[HSE] Si→Ga substitution at the NiSi(100)/Si(111) junction interface, areal density 1.3 × 10¹⁴ cm⁻² (remark: the contact is strongly strained; an idealized interface; the same calculation in r2SCAN failed its lab check): energy with respect to the main interfacial site when replacing Si in the silicon interior = 1.18 eV, energy difference ΔE (substitutional site in the 3rd Si atomic plane minus main interfacial site) = 0.45 eV, energy for Si-site substitution in the second atomic layer of Si with respect to the main interfacial site = 0.00 eV, E(Si site, 2nd NiSi atomic layer) − E(main interface site) = -0.05 eV, dopant energy on the Si sublattice deep inside NiSi, relative to the primary interface site = 0.36 eV
[HSE] Te in place of Si at the interface of MoSi2(110) on Si(001), 1.12×10¹⁴ per cm² (remark: an idealized interface; the same calculation in r2SCAN failed its lab check): energy with respect to the main interfacial site when replacing Si in the silicon interior = 2.24 eV, energy difference ΔE (substitutional site in the 3rd Si atomic plane minus main interfacial site) = 0.00 eV, dopant energy on the Si sublattice deep inside MoSi₂, relative to the primary interface site = 3.10 eV
[r²SCAN] substitutional Sn on the Si site at the β-Si₃N₄/Si(111) interface, areal density 1.95 × 10¹⁴ cm⁻² (remark: a nearly equal site gives another shift; an idealized interface; this method failed its lab check): energy with respect to the main interfacial site when replacing Si in the silicon interior = 0.43 eV, energy for Si-site substitution in the sixth atomic plane of Si with respect to the main interfacial site = 0.35 eV, energy difference ΔE (substitutional site in the 3rd Si atomic plane minus main interfacial site) = 0.00 eV, energy for Si-site substitution in the second atomic layer of Si with respect to the main interfacial site = 0.39 eV, energy on the substitutional site in the first atomic layer of Si relative to the main interface site = 0.09 eV, substitutional impurity energy on the Si site in bulk β-Si₃N₄, relative to the main interface site = 3.76 eV
[r²SCAN] Se replacing Si at the interface between C49-TiSi₂(021) and Si(110), areal density 1.19 × 10¹⁴ cm⁻² (remark: another sort of site lies lower; the contact is strongly strained; an idealized interface; this method failed its lab check): energy with respect to the main interfacial site when replacing Si in the silicon interior = 2.16 eV, energy on the substitutional site in the fifth atomic layer of Si relative to the main interface site = 2.09 eV, energy difference ΔE (substitutional site in the 3rd Si atomic plane minus main interfacial site) = 1.40 eV, energy on the substitutional site in the first atomic layer of Si relative to the main interface site = 0.00 eV, energy of the interstitial configuration at the interface, measured from the primary interface site = -0.56 eV, ΔE(X_Si, layer 2 of C49-TiSi₂), referenced to the main interface site = 0.17 eV
[r²SCAN] Sn in place of Si at the interface of NiSi2(111) on Si(111), type A, 1.95×10¹⁴ per cm² (remark: an idealized interface; this method failed its lab check): energy with respect to the main interfacial site when replacing Si in the silicon interior = 0.17 eV, energy for Si-site substitution in the sixth atomic plane of Si with respect to the main interfacial site = 0.17 eV, energy difference ΔE (substitutional site in the 3rd Si atomic plane minus main interfacial site) = 0.16 eV, energy for Si-site substitution in the second atomic layer of Si with respect to the main interfacial site = 0.15 eV, energy on the substitutional site in the first atomic layer of Si relative to the main interface site = 0.18 eV, energy of the Si-site substitutional defect in the first atomic layer on the NiSi₂ side, relative to the primary interface site = 0.00 eV
[r²SCAN] Si→Te substitution at the NiSi(010)/Si(001) junction interface, areal density 1.69 × 10¹⁴ cm⁻² (remark: a nearly equal site gives another shift; a lone dopant may differ; an idealized interface; this method failed its lab check): energy with respect to the main interfacial site when replacing Si in the silicon interior = 1.24 eV, energy at the substitutional site in the seventh Si atomic layer relative to the main interface site = 1.23 eV, energy difference ΔE (substitutional site in the 3rd Si atomic plane minus main interfacial site) = 0.50 eV, energy for Si-site substitution in the second atomic layer of Si with respect to the main interfacial site = 0.00 eV, energy on the substitutional site in the first atomic layer of Si relative to the main interface site = 0.20 eV, energy of the Si-site substitutional defect in the first atomic layer on the NiSi side, relative to the primary interface site = 0.49 eV
[r²SCAN] Ga_(Ge,Si) at the CoSi₂(001)/Si₀.₅Ge₀.₅(001) interface, areal density 1.62 × 10¹⁴ cm⁻² (remark: another sort of site lies lower; the contact is strongly strained; an idealized interface; this method failed its lab check): energy of the Ge-site substitutional defect in the first atomic layer on the Si₀.₅Ge₀.₅ side, relative to the primary interface site = 0.26 eV, E(Si site, 2nd CoSi₂ atomic layer) − E(main interface site) = 0.00 eV, dopant energy on the Co sublattice deep inside CoSi₂, relative to the primary interface site = 0.37 eV, dopant energy on the Si sublattice deep inside CoSi₂, relative to the primary interface site = 0.60 eV
[r²SCAN] Si→B substitution at the NiSi(001)/Si(001) junction interface, areal density 1.12 × 10¹⁴ cm⁻² (remark: another sort of site lies lower; the contact is strongly strained; an idealized interface; this method failed its lab check): energy with respect to the main interfacial site when replacing Si in the silicon interior = 0.75 eV, energy at the substitutional site in the seventh Si atomic layer relative to the main interface site = 0.67 eV, energy difference ΔE (substitutional site in the 3rd Si atomic plane minus main interfacial site) = 0.37 eV, energy for Si-site substitution in the second atomic layer of Si with respect to the main interfacial site = 0.21 eV, energy of the interstitial configuration at the interface, measured from the primary interface site = -0.17 eV, energy on the substitutional site in the first atomic layer of Si relative to the main interface site = 0.00 eV
[HSE] substitutional As on the Si site at the type-A CoSi₂/Si(111) interface, areal density 1.95 × 10¹⁴ cm⁻² (remark: the contact is strongly strained; an idealized interface; the same calculation in r2SCAN failed its lab check): energy with respect to the main interfacial site when replacing Si in the silicon interior = 0.36 eV, energy difference ΔE (substitutional site in the 3rd Si atomic plane minus main interfacial site) = 0.11 eV, energy for Si-site substitution in the second atomic layer of Si with respect to the main interfacial site = 0.00 eV, dopant energy on the Si sublattice deep inside CoSi₂, relative to the primary interface site = 0.28 eV
[HSE] Li as an interstitial at the interface of Si on Si0.75Ge0.25(001), 1.66×10¹⁴ per cm² (remark: the alloy is an ordered stand-in): interstitial energy in the Si₀.₇₅Ge₀.₂₅ interior with respect to the main interface site = -0.01 eV, energy of the interstitial configuration at the interface, measured from the primary interface site = 0.00 eV, energy of the interstitial configuration in the interior of silicon, measured from the primary interface site = 0.06 eV
[r²SCAN] La substituting for Ni at the NiSi(101)/Si(111) interface, areal density 1.95 × 10¹⁴ cm⁻² (remark: another sort of site lies lower; a lone dopant may differ; an idealized interface; this method failed its lab check): energy of the interstitial configuration at the interface, measured from the primary interface site = 0.02 eV, relative defect energy of X_Ni in the interface, referred to the main interface site = 0.00 eV, E(Ni site, 2nd NiSi atomic layer) − E(main interface site) = 0.29 eV, dopant energy on the Ni sublattice deep inside NiSi, relative to the primary interface site = 3.84 eV, dopant energy on the Si sublattice deep inside NiSi, relative to the primary interface site = 3.21 eV
[r²SCAN] Si→Sn substitution at the ScSi(010)/Si(001) junction interface, areal density 1.69 × 10¹⁴ cm⁻² (remark: an idealized interface; this method failed its lab check): dopant energy on the Si sublattice deep inside ScSi, relative to the primary interface site = 0.18 eV
[HSE] C in place of Si at the interface of TiSi(101) on Si(001), 1.69×10¹⁴ per cm² (remark: another sort of site lies lower; a lone dopant may differ; an idealized interface; the same calculation in r2SCAN failed its lab check): energy with respect to the main interfacial site when replacing Si in the silicon interior = 0.20 eV, energy difference ΔE (substitutional site in the 3rd Si atomic plane minus main interfacial site) = 0.14 eV, energy for Si-site substitution in the second atomic layer of Si with respect to the main interfacial site = 0.00 eV, energy of the interstitial configuration at the interface, measured from the primary interface site = -0.50 eV, dopant energy on the Si sublattice deep inside TiSi, relative to the primary interface site = 0.77 eV
[HSE] Si→Al substitution at the TiN(111)/Si(111) junction interface, areal density 1.95 × 10¹⁴ cm⁻² (remark: a lone dopant may differ; an idealized interface; the same calculation in r2SCAN failed its lab check): energy with respect to the main interfacial site when replacing Si in the silicon interior = 1.36 eV, energy difference ΔE (substitutional site in the 3rd Si atomic plane minus main interfacial site) = 0.29 eV, energy for Si-site substitution in the second atomic layer of Si with respect to the main interfacial site = 0.00 eV
[HSE] platinum impurity on the Ti site at the C49 TiSi₂(021)/Si(110) interface, areal density 1.19 × 10¹⁴ cm⁻² (remark: another sort of site lies lower; a nearly equal site gives another shift; the contact is strongly strained; an idealized interface; the same calculation in r2SCAN failed its lab check): energy on the substitutional site in the first atomic layer of Si relative to the main interface site = -0.43 eV, relative energy of the substitutional impurity on the Ti site in the third atomic layer of C49-TiSi₂, referenced to the main interface site = 0.00 eV, substitutional impurity energy on the Ti site in bulk C49-TiSi₂, relative to the main interface site = 1.84 eV
[r²SCAN] Si→In substitution at the NiSi₂(001)/Si(001) junction interface, areal density 1.69 × 10¹⁴ cm⁻² (remark: an idealized interface; this method failed its lab check): energy with respect to the main interfacial site when replacing Si in the silicon interior = 0.73 eV, energy at the substitutional site in the seventh Si atomic layer relative to the main interface site = 0.67 eV, energy difference ΔE (substitutional site in the 3rd Si atomic plane minus main interfacial site) = 0.36 eV, energy for Si-site substitution in the second atomic layer of Si with respect to the main interfacial site = 0.23 eV, energy on the substitutional site in the first atomic layer of Si relative to the main interface site = 0.36 eV, E(Si site, 2nd NiSi₂ atomic layer) − E(main interface site) = 0.00 eV
[r²SCAN] Al in place of Ge or Si at the interface of NiSi0.5Ge0.5(10-1) on Si0.5Ge0.5(111), 1.88×10¹⁴ per cm² (remark: a nearly equal site gives another shift; an idealized interface; this method failed its lab check): dopant energy on the Ge sublattice deep inside Si₀.₅Ge₀.₅, relative to the primary interface site = 1.30 eV, dopant energy on the Si sublattice deep inside Si₀.₅Ge₀.₅, relative to the primary interface site = 1.25 eV, energy at the Si site in the sixth atomic layer of Si₀.₅Ge₀.₅ relative to the main interface site = 1.23 eV, ΔE vs. main interface site (Si site, 3rd atomic layer of Si₀.₅Ge₀.₅) = 1.09 eV, energy of the Si-site substitutional defect in the first atomic layer on the Si₀.₅Ge₀.₅ side, relative to the primary interface site = 0.83 eV, energy of the Si-site substitutional defect in the first atomic layer on the NiSi₀.₅Ge₀.₅ side, relative to the primary interface site = 0.04 eV
[r²SCAN] Si₀.₅Ge₀.₅/Si(111) heterostructure with an interfacial Ge or Si atom replaced by B, areal density 1.95 × 10¹⁴ cm⁻² (remark: the alloy is an ordered stand-in): energy with respect to the main interfacial site when replacing Si in the silicon interior = 0.25 eV, energy for Si-site substitution in the sixth atomic plane of Si with respect to the main interfacial site = 0.24 eV, energy difference ΔE (substitutional site in the 3rd Si atomic plane minus main interfacial site) = 0.19 eV, energy on the substitutional site in the first atomic layer of Si relative to the main interface site = 0.14 eV, energy of the Si-site substitutional defect in the first atomic layer on the Si₀.₅Ge₀.₅ side, relative to the primary interface site = 0.00 eV, E(Si site, 2nd Si₀.₅Ge₀.₅ atomic layer) − E(main interface site) = 0.01 eV
[r²SCAN] interstitial fluorine at the interface of germanium grown on (111)-oriented silicon, areal density 1.95 × 10¹⁴ cm⁻² (remark: another sort of site lies lower): energy of the interstitial configuration in the interior of silicon, measured from the primary interface site = 0.00 eV, energy of the interstitial configuration at the interface, measured from the primary interface site = 0.00 eV, energy on the substitutional site in the first atomic layer of Ge relative to the main interface site = -0.19 eV, energy of the interstitial configuration in the interior of germanium, measured from the primary interface site = 0.03 eV
[HSE] Si₀.₅Ge₀.₅/Si(001) heterostructure with an interfacial Ge or Si atom replaced by P, areal density 1.69 × 10¹⁴ cm⁻² (remark: the alloy is an ordered stand-in): energy with respect to the main interfacial site when replacing Si in the silicon interior = 0.00 eV, energy difference ΔE (substitutional site in the 3rd Si atomic plane minus main interfacial site) = 0.00 eV, energy for Si-site substitution in the second atomic layer of Si with respect to the main interfacial site = 0.02 eV, dopant energy on the Ge sublattice deep inside Si₀.₅Ge₀.₅, relative to the primary interface site = 0.11 eV
[HSE] P_As at the Al₀.₅Ga₀.₅As/GaAs(001) interface, areal density 1.56 × 10¹⁴ cm⁻²: dopant energy on the As sublattice deep inside GaAs, relative to the primary interface site = 0.06 eV, energy of the As-site substitutional defect in the first atomic layer on the GaAs side, relative to the primary interface site = 0.03 eV, E(As site, 2nd Al₀.₅Ga₀.₅As atomic layer) − E(main interface site) = 0.00 eV, dopant energy on the As sublattice deep inside Al₀.₅Ga₀.₅As, relative to the primary interface site = 0.00 eV
[r²SCAN] Si→In substitution at the ScSi(010)/Si(001) junction interface, areal density 1.69 × 10¹⁴ cm⁻² (remark: a nearly equal site gives another shift; a lone dopant may differ; an idealized interface; this method failed its lab check): dopant energy on the Sc sublattice deep inside ScSi, relative to the primary interface site = 0.80 eV, dopant energy on the Si sublattice deep inside ScSi, relative to the primary interface site = 0.83 eV
[HSE] substitutional Be on the Al or Ga site at the Al₀.₅Ga₀.₅As/GaAs(001) heterointerface, areal density 1.56 × 10¹⁴ cm⁻²: dopant energy on the Ga sublattice deep inside GaAs, relative to the primary interface site = -0.03 eV, total energy with the impurity replacing Ga in the fourth atomic layer of GaAs minus that with it at the main interface site = 0.00 eV, E(Ga site, 2nd GaAs atomic layer) − E(main interface site) = 0.04 eV, dopant energy on the Al sublattice deep inside Al₀.₅Ga₀.₅As, relative to the primary interface site = 0.15 eV
[r²SCAN] substitutional La on the Ge or Si site at the SiO₂/Si₀.₅Ge₀.₅(001) heterointerface, areal density 1.62 × 10¹⁴ cm⁻² (remark: energies inside the insulator are largely the cost of charging the slab; a lone dopant may differ; an idealized interface; this method failed its lab check): dopant energy on the Si sublattice deep inside SiO₂, relative to the primary interface site = 3.25 eV